Calculated properties

CuAu-ordered AlGaAs2 (P-4m2), Si interstitial, ordered phase of the alloy by HSE06 (remark: the guest may have taken a host atom's site) -> distance from the Si atom to its nearest neighbour, As (charge +4) 2.37 Å